First-principles data

r²SCAN+rVV10 run on α-cristobalite SiO2(101) with 4.9 single silanols per nm², band of the wag of CH2 bonded to C and N (the higher in wavenumber of 2 such; one mode per cell) at the reacting site after the step O-H* + SiMe3(NEt2) → O-SiMe2(NEt2)* + CH4, 1.6 nm² cell (remark: the product may have lower forms) finished: band composition (share of the assigned motion) = 67 %